First-principles data

Compound  Space group  Functional  Result
cerium formate  R3m, No. 160  r2SCAN+U  c-axis hole mass m$_h$,c 26 m₀
SrAsH  P2$_1$/m, No. 11  r²SCAN  b-axis hole effective mass 0.43 m₀; hole effective mass at 5° from [10−1] 0.45 m₀; hole effective mass at 17° from [101] 0.51 m₀
gallium tantalate  Pbcn, No. 60  r²SCAN  hole effective mass along the a axis 1.6 m₀; c-axis hole mass m$_h$,c 1.8 m₀; b-axis hole effective mass 4.2 m₀
Cs$_2$NaLiTe$_2$  P-4m2, No. 115  r2SCAN+rVV10  hole effective mass in the ab plane 0.97 m₀; c-axis hole mass m$_h$,c 3.9 m₀